crystal & symmetry & theory & result \\
\hline
Ag₂InI₅ & C2 & r2SCAN & mass per unit volume 4.95 g/cm^3; decomposition energy ΔEd (compound minus competing phases) 34 meV atom⁻¹; cohesive energy per atom 2.26 eV per atom \\
CdSn₂As₂ & P4/mmm & r2SCAN+rVV10 & heat of formation 0.14 eV per atom \\
Ba10Ni5O17 & Immm & r2SCAN & Young's modulus (Y) 111 GPa \\
Li₃CrTi₄N₈ & C2/m & PBEsol & heat of formation -1.18 eV per atom \\